First-principles data

We ran r2SCAN meta-GGA on the (100) surface of La3YSi4O13 (P-1) and found that its surface energy is 0.78 J/m2. We ran r²SCAN+U on the (11-23) surface of CuBe4CoO6 (P63/mmc) (no spin) (remark: may be polar) and found that its surface energy is 2.09 J/m2. We ran r2SCAN meta-GGA on the orthorhombic TiB(102) surface (Pnma, no. 62) and found that its surface energy is 2.99 J/m2. When the hexagonal Ta3WN4(11-20) surface (P-6m2, no. 187) is calculated with DFT (PBEsol), the surface energy is 2.65 J/m2. We ran r2SCAN meta-GGA on the cubic Ba2CaMoO6(110) surface (Fm-3m, no. 225) and found that its surface energy is 1.00 J/m2. When the (100) surface of Y2IrO6 (P21/c) is calculated with r2SCAN meta-GGA, the surface energy is 0.87 J/m2. We ran r2SCAN meta-GGA on the rhombohedral Ca2Pd6Si(0001) surface (R-3m, no. 166) and found that its surface energy is 1.23 J/m2. We ran r2SCAN meta-GGA on the (13-41) surface of Fe3Al13 (R3c) (no spin) and found that its surface energy is 1.53 J/m2. We ran r2SCAN meta-GGA on the (010) face of orthorhombic Sm2O2(CO3) (Cmcm, no. 63) and found that its surface energy is 0.86 J/m2. When the orthorhombic Sr2Ni2GeP(100) surface (Cmc21, no. 36) is calculated with r2SCAN meta-GGA, the surface energy is 0.71 J/m2. We ran r2SCAN meta-GGA on the (102) surface of PdIn14Ge6S28 (P-1) and found that its surface energy is 0.25 J/m2. When the tetragonal AgI(001) surface (P4/nmm, no. 129) (alternative termination) is calculated with r²SCAN+rVV10, the surface energy is 0.17 J/m2. When the hexagonal Lu3Zr2Bi3(11-22) surface (P63/mcm, no. 193) is calculated with r²SCAN+rVV10, the surface energy is 1.30 J/m2. When the cubic Ta3Ni2Si(211) surface (Fd-3m, no. 227) (spin-paired calculation) is calculated with r2SCAN meta-GGA, the surface energy is 2.84 J/m2. When the (010) surface of Al3SbAs2 (Imm2) is calculated with r²SCAN+rVV10, the surface energy is 0.86 J/m2. We ran r²SCAN+rVV10 on the monoclinic ordered CdSnSb0.5As1.5(100) surface (C2, no. 5) and found that its surface energy is 0.66 J/m2.